Computed values

formula; symmetry; theory; result
Ta5Nb3Au2; Amm2; r2SCAN meta-GGA; "density 14.71 g cm⁻³; mean distance to the closest neighbouring atom 2.829 Å; lattice constant a 3.472 Å; lattice parameter b 4.466 Å; unit cell dimension c 22.98 Å; avg. distance from Ta to its 14 NNs 3.045 Å"
Ge2BiGaTe5; Cm; r2SCAN meta-GGA; "density 6.114 g cm⁻³; mean distance to the closest neighbouring atom 2.733 Å; lattice constant a 13.64 Å; lattice parameter b 6.085 Å; unit cell dimension c 9.490 Å; conventional unit cell angle β 132.9 degrees"
BaSrHfS4; P21/m; r2SCAN meta-GGA; "density 4.308 g cm⁻³; mean distance to the closest neighbouring atom 2.570 Å; lattice constant a 7.113 Å; lattice parameter b 6.997 Å; unit cell dimension c 8.655 Å; conventional unit cell angle β 107.9 degrees"
Ta4TeSe7; P3m1; r²SCAN+D3(BJ); "density 8.530 g cm⁻³; mean distance to the closest neighbouring atom 2.605 Å; lattice constant a 7.016 Å; unit cell dimension c 6.413 Å; avg. distance from Se to its 3 NNs 2.592 Å; avg. distance from Te to its 3 NNs 2.781 Å"
Mg4SSe2Te; P-4m2; r2SCAN meta-GGA; "density 3.188 g cm⁻³; mean distance to the closest neighbouring atom 2.569 Å; lattice constant a 4.269 Å; unit cell dimension c 11.85 Å; average nearest-neighbor distance at the 4-coordinate Mg site 2.602 Å"
TaNiCu2; P4mm; r2SCAN meta-GGA; "density 11.90 g cm⁻³; mean distance to the closest neighbouring atom 2.498 Å; lattice constant a 2.784 Å; unit cell dimension c 6.603 Å; average nearest-neighbor distance at the 12-coordinate Ta site 2.723 Å"
Al5N4As; I-4m2; r2SCAN meta-GGA; "density 3.597 g cm⁻³; mean distance to the closest neighbouring atom 1.965 Å; lattice constant a 3.252 Å; unit cell dimension c 23.20 Å; average nearest-neighbor distance at the 4-coordinate As site 2.349 Å"
Ru2GeAl; P4/mmm; r2SCAN meta-GGA; "density 9.385 g cm⁻³; mean distance to the closest neighbouring atom 2.578 Å; lattice constant a 2.992 Å; unit cell dimension c 5.966 Å; average nearest-neighbor distance at the 14-coordinate Al site 2.773 Å"
SrIn3; R-3m; r2SCAN meta-GGA; "density 5.848 g cm⁻³; mean distance to the closest neighbouring atom 3.089 Å; lattice constant a 4.806 Å; unit cell dimension c 18.40 Å; average nearest-neighbor distance at the 6-coordinate In site 3.123 Å"
KYSe2; R-3m; DFT (PBEsol); "density 4.227 g cm⁻³; mean distance to the closest neighbouring atom 2.958 Å; lattice constant a 4.146 Å; unit cell dimension c 22.64 Å; average nearest-neighbor distance at the 6-coordinate Y site 2.858 Å"
SrCo2CuO4; P4/mmm; DFT (PBEsol); "density 5.324 g cm⁻³; mean distance to the closest neighbouring atom 1.987 Å; lattice constant a 5.362 Å; unit cell dimension c 3.612 Å; avg. distance from Cu to its 4 NNs 1.917 Å; avg. distance from Co to its 4 NNs 1.896 Å"
PtV2S4Se2; C2/m; r²SCAN+D3(BJ); "density 5.892 g cm⁻³; mean distance to the closest neighbouring atom 2.368 Å; lattice constant a 12.05 Å; lattice parameter b 3.109 Å; unit cell dimension c 9.628 Å; conventional unit cell angle β 114.3 degrees"
TbGeBi; Cmcm; DFT (PBEsol); "density 9.854 g cm⁻³; mean distance to the closest neighbouring atom 2.935 Å; lattice constant a 4.459 Å; lattice parameter b 16.08 Å; unit cell dimension c 4.141 Å; average nearest-neighbor distance at the 12-coordinate Tb site 3.286 Å"
Ga3SbTe2; P-3m1; r2SCAN meta-GGA; "density 6.592 g cm⁻³; mean distance to the closest neighbouring atom 2.879 Å; lattice constant a 4.108 Å; unit cell dimension c 10.10 Å; average nearest-neighbor distance at the 6-coordinate Ga site 2.910 Å"
HfZrCrMo3; R3m; r2SCAN meta-GGA; "density 9.763 g cm⁻³; mean distance to the closest neighbouring atom 2.763 Å; lattice constant a 5.313 Å; unit cell dimension c 12.72 Å; avg. distance from Cr to its 6 NNs 2.617 Å; avg. distance from Mo to its 6 NNs 2.643 Å"
Hf2S2SeTe; P3m1; r²SCAN+rVV10; "density 6.924 g cm⁻³; mean distance to the closest neighbouring atom 2.620 Å; lattice constant a 3.738 Å; unit cell dimension c 12.44 Å; mean first-shell distance ⟨R⟩ for the Hf site 2.587 Å"